HfSiO4 in I41/amd, interstitial Ar by DD-RSH-CAM (remark: the guest may have taken a host atom's site) → nearest-neighbour Ar–Hf distance, charge state +2 2.51 angstrom